First-principles data

## bare Ir(111), reaction OMe* → H2C=O* + H* (ligand's decomposition on a metal; following MeOH → OMe* + H), 1.02 nm² cell
r2SCAN+rVV10 results
C-H distance at the transition state (a bond that the reaction breaks): 1.68 Å
lower bound on the transition state's imaginary frequency: 415 cm-1